| Crystal | Symmetry | Case | Theory | Remark | Result |
|---|---|---|---|---|---|
| orthorhombic PbSiO4 | Cmmm, no. 65 | - | WC | doubtful: the gap is so narrow that the bands may be crossed or inverted | calculated band gap 0.06 eV |
| triclinic BaSr2Pb3Se5S | P1, no. 1 | - | GGA-PBEsol | - | volume 29.6 Å³/atom |
| orthorhombic ScWO4 | Cmmm, no. 65 | - | GGA-PBEsol | - | energy of formation -2.69 eV/atom |
| hexagonal LaCuP | P6_3/mmc, no. 194 | at the lattice parameters of LaRhP | r²SCAN | - | mean distance to the nearest neighbour 2.645 Å; mean distance from the Cu site to its 3 nearest neighbours 2.378 Å |
| tetragonal Zn2SnSiP4 | I-4, no. 82 | - | HSE | - | calculated smallest direct gap 2.186 eV |
| WS2O | P6/mmm | - | HSE | - | elastic Debye temperature 448.0 K |
| Ba2CoAgC | P4/mmm | at 1.5 GPa | GGA-PBEsol | - | volume 23.3 Å³/atom |
| tetragonal K2ZnGeO4 | I-4, no. 82 | - | DD-r2SCANH | - | calculated band gap 6.61 eV |
| rhombohedral ZnPbF6 | R-3, no. 148 | - | LDA | - | calculated band gap 1.96 eV |
| tetragonal BaHfPb2O6 | P4mm, no. 99 | - | r²SCAN | - | lowest optical phonon at the zone centre (negative if imaginary) -94.91 cm⁻¹ |
| orthorhombic Ag2ZnSiS2Se2 | Fmm2, no. 42 | - | HSE | - | lowest optical phonon at the zone centre (negative if imaginary) 45.37 cm⁻¹ |
| triclinic NbTe2Br2 | P-1, no. 2 | - | r2SCAN+D3(BJ)-ATM | - | energy of formation -0.79 eV/atom |
| layered perovskite Sr2TiO4 | - | - | WC | - | calculated smallest direct gap 2.147 eV |
| trigonal In6N2P3As | P3m1, no. 156 | - | HSE | without LO-TO splitting | top optical phonon 538 cm-1 |
| cubic PtGeTe | P2_13, no. 198 | - | AM05 | - | calculated band gap 0.21 eV |
| hexagonal InGaO3 | - | - | CHGNet 0.3.0 (machine-learned potential) | - | lowest optical phonon at the zone centre (negative if imaginary) 74.14 cm⁻¹ |
| LuHAt2 | P63/mmc | - | LDA (VWN) | - | calculated band gap 2.28 eV |
| Cs2NaRhF6 | Fm-3m | +3% biaxial strain in the (001) plane | r²SCAN | without LO-TO splitting | top optical phonon 509 cm-1 |
| CaAg2SiS3Se | P1 | - | PET-OMAD-S (machine-learned potential) | - | shear modulus (Hill average) 16.17 GPa; Young's modulus (Hill average) 43.40 GPa; Poisson's ratio (Hill average) 0.342; longitudinal speed of sound in a polycrystal 3.871 km/s; transverse speed of sound in a polycrystal 1.895 km/s; elastic Debye temperature 229.1 K |
| tetragonal Ca2RuNiGe2 | P-4m2, no. 115 | - | AM05 | - | energy of formation -0.52 eV/atom |
| monoclinic CdPb3Sn2S6 | Pm, no. 6 | at 1.5 GPa | SevenNet-0 (machine-learned potential) | - | volume 24.9 Å³/atom |
| hexagonal CuInBi | P6_3mc, no. 186 | - | PET-OMat-S (machine-learned potential) | - | energy of formation 0.10 eV/atom |
| ZrCu2SiGe | Cmcm | - | LDA | - | energy of formation -0.45 eV/atom |
| cubic PdCu4Sn | F-43m, no. 216 | - | PET-OMAD-S (machine-learned potential) | - | longitudinal speed of sound in a polycrystal 4.192 km/s; transverse speed of sound in a polycrystal 1.813 km/s; elastic Debye temperature 256.8 K |